PBEsol+D3 run on In4Se3S, sheet (remark: doubtful) finished: ionization potential (IP) = 5.91 eV